Q: What does r2SCAN ΔSCF on r2SCAN+rVV10 geometries give for a C atom (in C2F3O2; bonded to 2 O and C) of reacted CF3COOH (split into C2F3O2 (on Al) and H (on O)) on amorphous Al2O3 with 7.2 OH per nm² (coverage 0.90 per nm²) (remark: its lab check passed, but had no case like this; one small patch, and a learned potential made the glass; the surface is metastable, as it has a lower form; other products may be lower; less sure, as electrons probably drifted into a level that the hole pulls down)?
A: The C 1s XPS peak position on a binding-energy scale zeroed at the adsorbate-free surface's vacuum level and calibrated with one measured line is 294.60 eV.

Task: estimate the r2SCAN+SOC result for Ba2Pd5Ge4 (space group Cmce) (r2SCAN structure, axes c < a < b).
Answer: ⟨v$_F$⟩ 4.14 ×10⁵ m/s